Computed values

Sc4In2O (I4/mmm, no. 139)
functional: LDA (VWN)
density of states N(E) averaged over approximately E_F ± 0.2 eV: 0.588 states/eV per atom

LiSrCuF6 (P312)
functional: DFT-PBEsol
cell volume per atom: 13.1 Å³/atom